crystal	symmetry	case	functional	remark	result
HfO₂	#14	baddeleyite structure, a < b < c, β = 100°, (110)[001] shear, all other stress components relaxed	DFT-r2SCAN	-	strain normal to the plane (at 13.6% shear strain) 0.7 %
Ga₂O₃	#12	β-Ga2O3-type structure, b < c < a, β = 104°, equibiaxial tensile strain in the (010) plane, relaxed along the plane normal	DFT-r2SCAN	past the first instability in r2SCAN	strain normal to the plane (at 14% biaxial strain) -3.8 %; strain normal to the plane (at 16% biaxial strain) -3.7 %
GaAs	F-43m	in shear on (111) along [11-2], other stresses relaxed	DFT-r2SCAN	-	strain normal to the plane (at 42% shear strain) -1.5 %; strain normal to the plane (at 45.5% shear strain) -2.0 %
Fe	#229	fully relaxed (112)[-1-11] shear deformation	DFT-PBEsol	-	strain normal to the plane (at 1.4% shear strain) 0.2 %; strain normal to the plane (at 3.5% shear strain) 0.5 %; strain normal to the plane (at 7% shear strain) 1.1 %; strain normal to the plane (at 10.5% shear strain) 1.7 %; strain normal to the plane (at 14% shear strain) 2.5 %; strain normal to the plane (at 17.5% shear strain) 3.2 %
InP	F-43m	ordered alloy with S on 1 of 8 P sites, neutral In8P7S cell of symmetry F-43m, in shear on (111) along [11-2], other stresses relaxed	DFT-r2SCAN	-	strain normal to the plane (at 1.4% shear strain) 0.0 %; strain normal to the plane (at 3.5% shear strain) 0.1 %; strain normal to the plane (at 7% shear strain) 0.3 %; strain normal to the plane (at 10.5% shear strain) 0.5 %; strain normal to the plane (at 14% shear strain) 0.5 %; strain normal to the plane (at 17.5% shear strain) 0.5 %
Ge	#227	(100) equi-biaxial tensile straining with free Poisson relaxation perpendicular to the plane	DFT-r2SCAN	-	strain normal to the plane (at 20% biaxial strain) -24.4 %